- wet-etch step in which aqueous HF2⁻ breaks the Si-H bond in silicon native oxide (modeled as the cluster Si(OSiH3)3-H), associative attack at 1 molar etchant, with 3 more water molecules included explicitly: ωB97M-V/SMD//B3LYP-D4 (remark: this method missed its lab check; in ωB97M-V/SMD it lies below a neighboring minimum, so is no barrier from that side) relative free energy of TS2 at 25 °C (Si-O cleavage, separated reactants taken as zero) 61.1 kJ mol⁻¹
- the aqueous cleavage of the Si-O bond of Si(OH)2F-OSi(OH)3 (a cluster model of SiO2) by HF2⁻, 3 further explicit waters, etchant at 1 mol/L, associative path: ωB97M-V/SMD//B3LYP-D4 (remark: this method missed its lab check; in ωB97M-V/SMD it lies below a neighboring minimum, so is no barrier from that side) ΔG‡(TS2, H transfer) measured from the separated reactants at 25 °C 14.6 kJ mol⁻¹
- aqueous cleavage of the Si-N bond of Si(OSi(OH)3)(OH)2-NHSiH3 (a cluster model of nitride with silica on it) by water, associative reaction in pure water with 3 more waters included explicitly: PBE0-D3(BJ)/SMD//B3LYP-D4 (remark: this method missed its lab check; in ωB97M-V/SMD it lies below a neighboring minimum, so is no barrier from that side) G_rel of the 2nd TS (2 H transfers, T = 25 °C, zero at isolated reactants) 55.9 kJ mol⁻¹
- the aqueous cleavage of the Si-N bond of Si(OSiH3)(NH2)2-NHSiH3 (a cluster model of silicon oxynitride) by acid hydrolysis with H3O⁺, 3 further explicit waters, etchant at 1 mol/L, associative path: PBE0-D3(BJ)/SMD//B3LYP-D4 (remark: this method missed its lab check; in ωB97M-V/SMD it lies below a neighboring minimum, so is no barrier from that side) ΔG‡(TS2, H transfer) measured from the separated reactants at 25 °C -8.1 kJ mol⁻¹, free energy of the third transition state (2 hydrogen transfers) relative to the isolated reactants at 25 °C -11.8 kJ mol⁻¹
- F⁻ attack on a SiH2F-GeH3 cluster representing SiGe with Si–Ge bond rupture in aqueous medium, associative attack at 1 molar etchant, with 3 more water molecules included explicitly: ωB97M-V/SMD//B3LYP-D4 (remark: this method missed its lab check; in ωB97M-V/SMD it lies below a neighboring minimum, so is no barrier from that side) G(TS2) − ΣG(isolated reactants) for the Si–O bond-forming step at 25 °C 40.9 kJ mol⁻¹
- H3PO4-assisted hydrolysis of the Si–N bond of SiF-NH at a corner of the Si4(NH)6 cage (silicon nitride cluster model, other corners H-terminated) in aqueous solution, associative attack at 1 molar etchant, with 3 more water molecules included explicitly: ωB97M-V/SMD//B3LYP-D4 (remark: this method missed its lab check; in ωB97M-V/SMD it lies below a neighboring minimum, so is no barrier from that side) ΔG‡(TS2, H transfer) measured from the separated reactants at 25 °C 4.6 kJ mol⁻¹, free energy of the H-transfer transition state TS3 relative to the isolated reactants at 25 °C -25.5 kJ mol⁻¹
- acid attack by aqueous H3O⁺ on the silicon nitride model cluster Si(NHSiH3)2(NH2)-NH2 with hydrolysis of its Si–N bond, associative attack at 1 molar etchant, with 3 more water molecules included explicitly: DLPNO-CCSD(T)/CBS//B3LYP-D4 plus ωB97M-V/SMD solvation (remark: this method missed its lab check; in ωB97M-V/SMD it lies below a neighboring minimum, so is no barrier from that side) ΔG‡(TS2, H transfer) measured from the separated reactants at 25 °C 3.6 kJ mol⁻¹
- NH2OH-induced Si-O bond rupture in the Si(OSiH3)2(OH)-OSiH3 cluster model of SiO2 in aqueous media with the reagent's O as the donor atom, associative attack at 1 molar etchant, with 3 more water molecules included explicitly: ωB97M-V/SMD//B3LYP-D4 (remark: this method missed its lab check; in ωB97M-V/SMD it lies below a neighboring minimum, so is no barrier from that side) ΔG‡(TS2, H transfer) measured from the separated reactants at 25 °C 87.1 kJ mol⁻¹, relative Gibbs energy of TS3 (Si-O scission, 25 °C, separated reactants = 0) 82.5 kJ mol⁻¹
- the aqueous cleavage of the Si-O bond of SiH(OSiH3)2-OSiH3 (a cluster model of hydrogen silsesquioxane) by HF with H3O⁺, 3 further explicit waters, etchant at 1 mol/L, its parts already together, associative path: LC-ωPBE-D3(BJ)/SMD//B3LYP-D4 (remark: this method missed its lab check; in ωB97M-V/SMD it lies below a neighboring minimum, so is no barrier from that side) relative free energy of TS2 at 25 °C (Si-O cleavage, separated reactants taken as zero) 56.3 kJ mol⁻¹
- the aqueous cleavage of the B-O bond of [B(OH)F2-OSiH3]⁻ (a cluster model of borosilicate glass) by HF2⁻, 3 further explicit waters, etchant at 1 mol/L, dissociative path: DLPNO-CCSD(T)/CBS//B3LYP-D4 plus ωB97M-V/SMD solvation (remark: this method missed its lab check; no saddle was found, so a constrained structure stands in for it; continuum solvation is poor at so high a charge) G(TS2) − ΣG(isolated reactants) for the B–F bond-forming step at 25 °C 88.9 kJ mol⁻¹
- the aqueous cleavage of the Si-Si bond of SiH2(OH)-Si(SiH3)3 (a cluster model of silicon) by water, 3 further explicit waters, in pure water, direct path with no adduct: PBE0-D3(BJ)/SMD//B3LYP-D4 (remark: this method missed its lab check; in ωB97M-V/SMD it lies below a neighboring minimum, so is no barrier from that side) ΔG‡(TS2, H transfer) measured from the separated reactants at 25 °C 42.7 kJ mol⁻¹
- aqueous cleavage of the Si-O bond of Si(CH2SiH3)(OH)2-OSiH3 (a cluster model of a low-k film or a silane's monolayer) by HF with H3O⁺, extra explicit H2O: 3, etchant: 1 mol/L, preassociated, mechanism: associative: ωB97M-V/SMD//B3LYP-D4 (remark: this method missed its lab check; in ωB97M-V/SMD it lies below a neighboring minimum, so is no barrier from that side) ΔG‡(TS2, H transfer) measured from the separated reactants at 25 °C 24.2 kJ mol⁻¹, free energy of the H-transfer transition state TS4 relative to the isolated reactants at 25 °C 40.7 kJ mol⁻¹, Gibbs energy at 25 °C of the fifth transition state, in which the silicon–oxygen bond breaks, measured from the separate reactants 40.6 kJ mol⁻¹
- OH⁻-induced splitting of Ga(OH)2(H2O)-PH2 (GaP model cluster) at its Ga–P bond under aqueous conditions, hydrolysis in 1 M etchant with 6 extra explicit solvent waters: ωB97M-V/SMD//B3LYP-D4 (remark: this method missed its lab check; in ωB97M-V/SMD it lies below a neighboring minimum, so is no barrier from that side; includes the metal's uptake of water; the metal may hold too few waters) ΔG‡(TS2, H transfer) measured from the separated reactants at 25 °C 16.6 kJ mol⁻¹
- Si-O hydrolysis step in acidic wet etching of SiO2 (modeled by the Si(OH)2F-OSiH3 cluster) with aqueous H3O⁺, associative attack at 1 molar etchant, with 2 more water molecules included explicitly: PBE0-D3(BJ)/SMD//B3LYP-D4 (remark: this method missed its lab check; in ωB97M-V/SMD it lies below a neighboring minimum, so is no barrier from that side; the vibrations don't confirm a saddle; probably too high, as the hydronium must stay beside the bond) ΔG‡(TS2, H transfer) measured from the separated reactants at 25 °C 74.6 kJ mol⁻¹
- F⁻ attack on a Si(NH2)3-NHCH3 cluster representing SiCN with Si–N bond rupture in aqueous medium, associative attack at 1 molar etchant, with 3 more water molecules included explicitly: ωB97M-V/C-PCM//B3LYP-D4 (remark: this method missed its lab check; in ωB97M-V/SMD it lies below a neighboring minimum, so is no barrier from that side) ΔG‡(TS2, H transfer) measured from the separated reactants at 25 °C 55.9 kJ mol⁻¹
- aqueous Si(OSiH3)F2-OSiH3 + HF reaction (Si–O cleavage, SiO2 cluster model), associative attack at 1 molar etchant, with 2 more water molecules included explicitly: r²SCAN-D4/SMD//B3LYP-D4 (remark: this method missed its lab check; in ωB97M-V/SMD it lies below a neighboring minimum, so is no barrier from that side) ΔG‡(TS2, H transfer) measured from the separated reactants at 25 °C 24.4 kJ mol⁻¹, relative Gibbs energy of TS3 (Si-O scission, 25 °C, separated reactants = 0) 36.5 kJ mol⁻¹
- F⁻ attack on a SiHF2-GeH3 cluster representing SiGe with Si–Ge bond rupture in aqueous medium, associative attack at 1 molar etchant, with 3 more water molecules included explicitly: ωB97M-V/SMD//B3LYP-D4 (remark: this method missed its lab check; in ωB97M-V/SMD it lies below a neighboring minimum, so is no barrier from that side) G(TS2) − ΣG(isolated reactants) for the Si–O bond-forming step at 25 °C 17.0 kJ mol⁻¹, Gibbs energy ΔG of the 2-fold H-transfer transition state TS4 referenced to the separate reactants at 25 °C 7.2 kJ mol⁻¹
- wet-etch step in which HF and H3O⁺ in water jointly break the Ge-O bond of the GeO2 cluster model GeCl(OH)2-OGeH3, extra explicit H2O: 3, etchant: 1 mol/L, preassociated, mechanism: associative: ωB97M-V/C-PCM//B3LYP-D4 (remark: this method missed its lab check; in ωB97M-V/SMD it lies below a neighboring minimum, so is no barrier from that side) ΔG‡(TS2, H transfer) measured from the separated reactants at 25 °C 19.9 kJ mol⁻¹
- reaction of H3O⁺(aq) with the low-k SiOCH model cluster Si(OSiH3)2(OH)-CH3 that hydrolyzes the Si–C bond, explicit solvation by 3 extra waters, 1 molar etchant, dissociative channel: ωB97M-V/C-PCM//B3LYP-D4 (remark: this method missed its lab check; in ωB97M-V/SMD it lies below a neighboring minimum, so is no barrier from that side; probably too high, as the hydronium must stay beside the bond) Gibbs energy of the second transition state relative to the separated reactants (Si-C forms and H transfer, 25 °C) 178.0 kJ/mol
- Ge-O hydrolysis step in acidic wet etching of GeO2 (modeled by the GeCl3-OGeH3 cluster) with aqueous H3O⁺, associative attack at 1 molar etchant, with 3 more water molecules included explicitly: LC-ωPBE-D3(BJ)/SMD//B3LYP-D4 (remark: this method missed its lab check; in ωB97M-V/SMD it lies below a neighboring minimum, so is no barrier from that side) ΔG‡(TS2, H transfer) measured from the separated reactants at 25 °C 62.2 kJ mol⁻¹, free energy of the H-transfer transition state TS3 relative to the isolated reactants at 25 °C 60.5 kJ mol⁻¹
- aqueous cleavage of the Si-O bond of Si(OH)-O at a bridgehead of the cage Si(OSiH2O)3SiH (a cluster model of SiO2) by HF, associative attack at 1 molar etchant, with 3 more water molecules included explicitly: LC-ωPBE-D3(BJ)/SMD//B3LYP-D4 (remark: this method missed its lab check; in ωB97M-V/SMD it lies below a neighboring minimum, so is no barrier from that side) G(TS2) − G(separated reactants) for Si–O bond breaking with H transfer at 25 °C 45.4 kJ mol⁻¹